DFT results

monoclinic ordered SrHf0.5Zr0.5N2(0 1 0) (C2/m, #12), 8.3 Å film by PBEsol → mean distance to the closest neighbouring atom 2.237 Å, height difference between the highest and lowest nuclei in the film 7.235 Å, shortest interatomic contact 2.048 Å
cubic Ac2ZnPb (Fm-3m, #225), Sr incorporated on the Ac sublattice, 1 in 16 by PBEsol → mean density of states in a window of roughly ±0.4 eV centred on E_F 0.879 states/eV per atom
VTaO4 (Cmmm), (100) surface, 13.1 Å film by PBE → work function 4.2 eV
trigonal HgSnSe3 (P3m1, #156) by LDA → mean density of states in a window of roughly ±0.2 eV centred on E_F 0.532 states/eV per atom